First-principles data

formula; system; functional; remark; core-level Rh 3d5/2 binding energy (from the Fermi level, calibrated to one measured line) [eV]; core-level Rh 3d5/2 binding-energy shift (relative to the substrate's own line) [eV]
bare Rh(111) surface; "surface Rh atom (bonded to 9 Rh, and to Al of the adsorbate; level with the adsorbate-free surface's top heavy atom) beside intact adsorbed AlHMe2, adsorbate coverage of 1.01 per nm²"; PBEsol ΔSCF on r2SCAN+rVV10 geometries; "its lab check passed, but had no case like this; at best metastable, as a reacted form is lower"; 306.79; -0.43